We ran r2SCAN on CuNiYLa (space group F4̄3m, #216) and found that its mean Bader basin volume (La) is 22.5 Å³, its mean Bader basin volume (Y) is 17.0 Å³, its mean Bader basin volume (Ni) is 24.1 Å³ and its mean Bader basin volume (Cu) is 22.8 Å³.
When HfSeS (space group P3m1) is calculated with r²SCAN+rVV10, the mean Bader basin volume (Hf) is 12.5 Å³, the mean Bader basin volume (Se) is 30.7 Å³ and the mean Bader basin volume (S) is 28.1 Å³.
When SnAlZn₂Ba (space group I4mm, #107) is calculated with r2SCAN, the mean Bader basin volume (Ba) is 27.0 Å³, the mean Bader basin volume (Zn) is 21.6 Å³, the mean Bader basin volume (Al) is 17.7 Å³ and the mean Bader basin volume (Sn) is 32.8 Å³.
When La6IrIn3 (space group Pnnm) is calculated with r2SCAN, the mean Bader basin volume (La) is 26.8 Å³, the mean Bader basin volume (Ir) is 32.2 Å³ and the mean Bader basin volume (In) is 40.8 Å³.
When Ga₂Cu₂CaBa (space group P3̄m1, #164) is calculated with r2SCAN, the mean Bader basin volume (Ba) is 29.7 Å³, the mean Bader basin volume (Ca) is 13.2 Å³, the mean Bader basin volume (Cu) is 22.6 Å³ and the mean Bader basin volume (Ga) is 25.5 Å³.
We ran r2SCAN on Cu₅Pd₆Si (space group Cmmm, #65) and found that its mean Bader basin volume (Pd) is 15.5 Å³, its mean Bader basin volume (Cu) is 10.9 Å³ and its mean Bader basin volume (Si) is 10.4 Å³.
We ran r2SCAN on Au₃MgBa₃ (space group C2/m, #12) and found that its mean Bader basin volume (Ba) is 31.0 Å³, its mean Bader basin volume (Mg) is 10.4 Å³ and its mean Bader basin volume (Au) is 40.5 Å³.
When Al₂FeSc₈ (space group C2/m, #12) is calculated with r2SCAN, the mean Bader basin volume (Sc) is 16.9 Å³, the mean Bader basin volume (Fe) is 30.3 Å³ and the mean Bader basin volume (Al) is 35.1 Å³.
When NaCsS (space group P4/nmm, #129) is calculated with r²SCAN+rVV10, the mean Bader basin volume (Cs) is 38.3 Å³, the mean Bader basin volume (Na) is 9.6 Å³ and the mean Bader basin volume (S) is 40.6 Å³.
We ran r2SCAN on Pt₁₄RhMn (space group Amm2, #38) and found that its mean Bader basin volume (Mn) is 9.6 Å³, its mean Bader basin volume (Rh) is 14.0 Å³ and its mean Bader basin volume (Pt) is 15.7 Å³.
When RbTeSe (space group C2, #5) is calculated with r²SCAN+rVV10, the mean Bader basin volume (Rb) is 30.3 Å³, the mean Bader basin volume (Te) is 43.9 Å³ and the mean Bader basin volume (Se) is 40.8 Å³.
When Zr₂YAs₃ (space group Immm, #71) is calculated with r2SCAN, the mean Bader basin volume (Y) is 14.8 Å³, the mean Bader basin volume (Zr) is 14.9 Å³ and the mean Bader basin volume (As) is 28.2 Å³.